Calculated properties

Compound & Space group & Case & Functional & Remark & Result \\
\hline
InGaSSe & Pmn21 & (100) surface, 11.7 Å film & PBEsol & - & mean nearest-neighbor separation 2.384 angstrom; distance between the top and bottom atomic planes of the slab 10.25 angstrom; smallest interatomic separation 2.188 angstrom \\
CoFeTi$_2$Sb$_2$ & I$\bar{4}$2d & neutral iron vacancy defect, cell size N$_{atoms}$ = 24 & PBEsol & - & N(E) within ~0.4 eV of E$_F$ 0.824 states/eV per atom; near-E$_F$ spin polarization -16.44 %; total spin moment m$_s$ of the cell 1.64 Bohr magnetons; highest spin magnetic moment among all atomic sites 0.786 Bohr magnetons \\
SnIn$_3$Pt$_2$Ca$_2$ & Cm & calcium-site zirconium (next to 8 In, 3 Pt and 2 Sn), 1/8 substitution & PBEsol & - & N(E) within ~0.4 eV of E$_F$ 0.376 states/eV per atom \\
Ga$_5$VTi$_4$ & P4/mmm & - & PBEsol & without LO-TO splitting & highest optical phonon frequency at Γ 283 cm-1 \\
CuAgBaS$_2$ & Cmme & - & MACE-MPA-0 (machine-learned potential) & - & atomic volume 23.0 Å^3/atom \\
Rh$_2$YB$_2$C & I4/mmm & (100) surface, thickness t = 9.4 Å & rev-vdW-DF2 & - & N(E) within ~0.2 eV of E$_F$ 0.311 states/eV per atom \\
Pt$_2$FeTa & I4/mmm & (100) surface, thickness t = 3.8 Å & HISS & - & total magnetic moment per atom 0.74 μ_B/atom \\
AlMnSi & I4mm & - & HSE06 & - & calculated VBM–CBM gap 2.07 eV \\
WMoV$_4$Ti$_2$Si$_4$ & Cm & - & BEEF-vdW & - & calculated VBM–CBM gap 0.00 eV \\
MoUC$_2$ & Pnma & (001) surface, thickness t = 5.5 Å & r²SCAN & - & mean nearest-neighbor separation 2.059 angstrom; distance between the top and bottom atomic planes of the slab 4.777 angstrom; smallest interatomic separation 1.976 angstrom \\
Ni$_4$Pt$_3$ & R3m & (11$\bar{2}$0) surface, thickness t = 6.6 Å & r²SCAN & - & total magnetic moment per atom 0.72 μ_B/atom \\
Hg$_2$SSe & R3m & - & PBEsol & - & atomic volume 27.2 Å^3/atom \\
Sn$_3$TiS$_7$Se & R3m & sulfur-site iodine (site 3 of 3), 1/14 substitution & r²SCAN & - & substitution energy E$_{sub}$ 0.25 eV \\
LuSc2CuO6 & P-1 & - & HSE06 & - & Lu$_3$CuO$_6$–Sc$_3$CuO$_6$ mixing energy (P$\bar{1}$ endmembers as reference) 31.10 meV per atom \\
Rh$_8$MoTa & Cmmm & - & HSE06 & - & N(E) within ~0.4 eV of E$_F$ 0.705 states/eV per atom \\
AlInCu$_2$Se$_4$ & I$\bar{4}$2m & (100) surface, thickness t = 8.5 Å & vdW-DF2 & - & valence band maximum below the vacuum level 5.12 eV \\
V4AuSiC2 & P-6m2 & (11-20) surface, 7.3 Å film & PBEsol & - & E$_{surf}$ 2.90 J m-2 \\
AlIn$_5$P$_3$As$_3$ & P1 & phosphorus-site nitrogen (site 3 of 3), 1/6 substitution & PET-MAD-S 1.6 (machine-learned potential) & - & substitution energy E$_{sub}$ 0.94 eV \\
V5B2C & I4/mcm & neutral C-on-B antisite, 32-atom cell & r²SCAN & - & N(E) within ~0.4 eV of E$_F$ 0.392 states/eV per atom \\
Sn$_4$AgAuPd$_2$ & P2/m & neutral gold-on-silver antisite, cell size N$_{atoms}$ = 32 & PBEsol & - & N(E) within ~0.4 eV of E$_F$ 0.373 states/eV per atom \\
Hf2ZrS4Se2 & Cm & sheet, 2 layers & MGGAC & - & directional harmonic mean hole mass ⟨1/m$_h$*⟩⁻¹ 0.270 m0 \\
MoV$_2$TiN$_4$ & P3m1 & neutral vanadium vacancy defect (site 1 of 2), supercell size: 32 atoms, reference: pure elements & PBEsol & - & E$_f$ 4.58 eV \\
ScTaRuFe & F-43m & - & PET-OMat-S (machine-learned potential) & - & G$_H$ 91.15 GPa; isotropic Young's modulus in the Voigt–Reuss–Hill (VRH) scheme 234.3 GPa; second-order elastic constant C$_{11}$ 342.2 GPa; second-order elastic constant C$_{12}$ 102.0 GPa; second-order elastic constant C$_{44}$ 75.70 GPa; Poisson's ratio ν$_H$ in the Hill approximation 0.285 \\
Sn$_2$Si$_5$Ge$_7$ & I$\bar{4}$m2 & - & AM05 & - & calculated electronic gap between occupied and empty levels 0.096 eV \\
Al$_4$PdY$_5$ & P4/mmm & (110) surface, thickness t = 5.0 Å & HSE06 & doubtful: it includes the strain energy of another functional's geometry & E$_{surf}$ 1.13 J m-2 \\
CrPd3Au & C2/c & (001) surface, 6.8 Å film & PBEsol & not the ground state & E$_{surf}$ 1.56 J m-2 \\
Cu$_4$Pt$_7$ & P$\bar{1}$ & (010) surface, thickness t = 9.2 Å & vdW-DF-cx & - & calculated VBM–CBM gap 0.00 eV \\
MnMg$_2$CaSe$_4$ & Fmmm & neutral manganese vacancy defect, cell size N$_{atoms}$ = 32 & r²SCAN & - & mean outward NN displacement Δr around the defect 0.155 angstrom; largest host-atom relaxation distance 0.243 angstrom \\
NbW2Ge2Si4 & Fmm2 & Hf substituting for Nb, 1 in 4 & r²SCAN+rVV10 & - & N(E) within ~0.4 eV of E$_F$ 0.209 states/eV per atom \\
TaSiC2 & R3m & neutral C vacancy (site 6 of 8), 48-atom cell, from the pure elements & PET-OMat-S (machine-learned potential) & - & E$_f$ 0.49 eV \\
BiLi$_2$CsBr$_6$ & R$\bar{3}$ & bismuth-site titanium, 1/4 substitution & PBEsol & - & substitution energy E$_{sub}$ -1.62 eV \\
RuHf$_2$Si$_2$ & C2/m & - & r²SCAN & - & lattice parameter along the a axis 9.915 angstrom; unit-cell parameter b 3.997 angstrom; c-axis length 9.419 angstrom \\